Formula & Space group & System & Functional & Remark & Result \\
\hline
unsupported (011) nanosheet comprising 8 cationic layers of m-HfO$_2$ (P21/c) & - & adsorbate density 3 H$_2$O/37 Å² on each face & r2SCAN+rVV10 & not checked against measurements; sensitive to the arrangement of H & magnitude of the vacuum-level step across the film 0.01 eV; ΔIP vs. bare film (bulk VBM reference, mean of both surfaces) -0.47 eV \\
oxidation of the Ge–Si bond in the SiGe cluster model Ge(SiH$_3$)(OH)$_2$-SiH$_3$ by HO$_2$⁻ in water & - & 1 M etchant, +6 explicit H2O, multi-step oxidation & LC-ωPBE-D3(BJ)/SMD//B3LYP-D4 & this method missed its lab check & ΔG$_{RC}$ relative to isolated reactants (T = 25 °C) 11.1 kJ mol⁻¹; G(TS1) − G(separated reactants) for Si–O formation at 25 °C 25.5 kJ mol⁻¹; Gibbs energy of the uncleaved intermediate referenced to infinitely separated reactants at 25 °C 13.6 kJ mol⁻¹; Gibbs energy of the second transition state relative to the separated reactants (Ge-O forms, Ge-Si breaks, O-O breaks and H transfer, 25 °C) 41.4 kJ/mol; free energy of the product complex with respect to the isolated reactants at 25 °C -447.9 kJ mol⁻¹ \\
Mg2Rh & I4/mmm & - & RPBE + Boltzmann transport & the same calculation in r2SCAN missed its lab check & a-axis electron mean free path at 295 K, ρλ/ρ$_{ph}$ 20.2 nm; c-axis electron mean free path at 295 K, ρλ/ρ$_{ph}$ 20.8 nm; electron mean free path along [100], weighted by contribution to the current, at 295 K 21.5 nm; current-weighted electron mean free path along the c axis at 295 K 21.8 nm \\
gas-phase reaction Al(dmamp)3 → Al(dmamp)2 + dmamp & - & dmamp: 1-dimethylamino-2-methyl-2-propoxo & PBE0-D3(BJ) & - & d$_{reactant}$(Al-O), leaving ligand 1.719 Å; d$_{reactant}$(Al-N), leaving ligand 4.465 Å; total Wiberg-Mayer bond order to the leaving ligand 0.68; relaxed force constant of the bond that breaks 322 N/m; Bader charge of the leaving ligand in the reactant -0.86 e; unrelaxed electronic dissociation energy 507 kJ mol⁻¹ \\
gaseous AlH2(NiPr2) & - & name: (diisopropylamido)dihydridoaluminium & ωB97M-V without VV10//ωB97X-D3(BJ) & - & μ$_{tot}$ 1.32 D \\
fragmentation of gaseous C$_2$F$_3$Cl⁺ to C$_2$F$_3$⁺ and a neutral Cl atom & - & parent molecule: chlorotrifluoroethylene & ωB97M-V//ωB97X-D3(BJ) & not checked against measurements; a ground state's spin is unsure & energy of dissociation at 0 K 4.59 eV \\
cyclo[CCHCCHCH] adsorbed on N-terminated ε-TaN(10-11) & - & - & rev-vdW-DF2 & this method missed its lab check & formation energy (reference species: CH$_4$(g), H$_2$(g)) 5.02 eV \\
wurtzite-type GaN with calcium substituted on 25% and silicon on 25% of the cation sites & - & zero stress, single Ga$_{24}$Ca$_{12}$Si$_{12}$N$_{48}$ SQS, homogeneous polarization switching via the nonpolar h-BN-like phase & PBEsol & the same calculation in r2SCAN+rVV10 missed its lab check; real films switch at far lower fields & intrinsic coercive field from the maximum slope of the switching path, forward 36.3 MV/cm; intrinsic E$_c$ from the steepest slope of the path (backward) 44.0 MV/cm \\
GaInZnO$_4$ & R3m & niobium atom occupying a gallium lattice site & r2SCAN & the spin is unsure & N$_{unpaired}$ (q = +2) 0.0; N$_{unpaired}$ (q = +1) 1 \\
Cu-for-Rh substitution at the Σ5 (310)[001] symmetric tilt grain boundary in RhAl of CsCl type & - & one segregated atom for every 0.84 nm² of boundary & PBEsol & not checked against measurements & change in ideal work of separation per segregant atom, Rice-Wang thermodynamic model, segregant at its most favourable site on either fracture surface (negative if embrittling) -0.24 eV \\
amorphous In-Ga-Zn-O (In:Ga:Zn = 2:1:2) & - & Zn atom (bonded to 4 O at 1.97 to 2.03 Å), non-defective cell, melt-quench realization 2 & HSE06 on r2SCAN geometries & such values missed their lab check; a learned potential made the glass & nuclear quadrupole coupling constant C_Q of ⁶⁷Zn 13.1 MHz \\
isolated Ru adatom on Cu(100) whose top layer contains Ir at a fraction of 1/4 & - & - & transition-state theory on RPBE with r2SCAN+rVV10's prefactor & not checked against measurements; the adatom is metastable, as it's lower once it enters or rearranges the surface; the added element's arrangement is assumed; the prefactor is assumed, and may be tenfold off & single-path rate of place exchange between adatom and surface atom at 25 °C 2e+06 s⁻¹; single-path rate of place exchange between adatom and surface atom at 100 °C 3.7e+07 s⁻¹; single-path rate of place exchange between adatom and surface atom at 250 °C 1e+09 s⁻¹; single-path rate of place exchange between adatom and surface atom at 400 °C 6.5e+09 s⁻¹ \\
diamond cubic Si & Fd-3m & vacancy of Si next to interstitial Cl, net spin 0 μB at charge +1 and 1 μB at charge 0 & r2SCAN & may be a broken-symmetry spin state; such values missed their lab check & photoluminescence linewidth at 0 K for recombination of a valence-band hole with the defect in charge state 0 0.07 eV \\
gas-phase dissociative electron attachment e⁻ + GeH3Ph → GeH3⁻ + Ph & - & - & CCSD(T)//ωB97X-D3(BJ) & not checked against measurements & thermodynamic threshold energy at 0 K 2.17 eV \\
subsurface C interstitial in Ir(111) & - & 1.7 C atoms/nm², lowest-energy site within 2.15 Å below the surface & rev-vdW-DF2 & this method missed its lab check on pure metals & absorption energy (C referenced to gas-phase CH$_4$ − 2 H$_2$, negative = exothermic) 2.83 eV; relative energy vs. surface C 1.36 eV \\
substitutional Ge on the Sn site in a freestanding puckered SnS monolayer & - & - & dielectric-dependent range-separated hybrid r2SCAN & the defect holds the carrier little better than the perfect sheet does; one charge is never the lowest in HSE06 (negative U); such values missed their lab check & E(+1/0) - E$_{VBM}$ 0.30 eV; donor ionization energy (+1/0) 2.78 eV; charge-state transition energy E(+1/0) on the absolute vacuum scale -5.37 eV \\